First-principles data

We ran r2SCAN with a full core hole on an O atom (neighbours Ga at 1.87 Å (which has 4 O), Ga at 1.87 Å (4 O), Zn at 1.92 Å (4 O); 3.9 Å from the defect) at an O vacancy (charge 0; the missing O was bonded to 3 Ga; nearest metals Ga at 1.4 Å, Ga at 2.2 Å, Ga at 2.8 Å, Zn at 3.3 Å and Ga at 3.3 Å) in amorphous Ga-Zn oxide (Ga:Zn = 2:1) (remark: such values missed their lab check; a learned potential made the glass) and found that its defect-induced shift of the same atom's O K-edge onset is 0.50 eV and its O K-edge XAS spectral centroid relative to that of the same atom in the absence of the defect is 0.01 eV.